{"formula": "Zr2TaWC4", "sg": "P2/m", "case": "neutral C vacancy (next to 1 Ta, 2 W and 3 Zr), 32-atom cell", "xc": "hybrid DFT (HSE06)", "density of states within about 0.4 eV of the Fermi energy [states/eV per atom]": 0.207}
{"formula": "Sr₃BaSb₂O", "sg": "I4mm, no. 107", "xc": "hybrid DFT (HSE06)", "calculated band gap [eV]": 1.37}
{"formula": "CoHf₆P₂", "sg": "P31m, no. 157", "case": "Ta(Hf) defect (14-fold site), 1 in every 18 substituted", "xc": "DFT (r2SCAN)", "substitution energy E_sub [eV]": 0.12}
{"formula": "AgCu₃", "sg": "C2/m, no. 12", "xc": "DFT (r2SCAN)", "V/N [Å^3/atom]": 13.0}